First-principles data

## BaGa2Ge2O8 (P21/c, no. 14), O(i) defect
r2SCAN with HSE06 band edges results
number of singly occupied orbitals in the +2 charge state: 0.00
number of singly occupied orbitals in the +1 charge state: 1
number of singly occupied orbitals in the 0 charge state: 0.00
number of singly occupied orbitals in the -1 charge state: 1
number of singly occupied orbitals in the -2 charge state: 0.00

## ordered Mg0.75Hg0.25O (Cmmm, no. 65), H(i) defect
r2SCAN with HSE06 band edges results
remark: further charges may be stable
number of singly occupied orbitals in the +1 charge state: 0.00
number of singly occupied orbitals in the 0 charge state: 1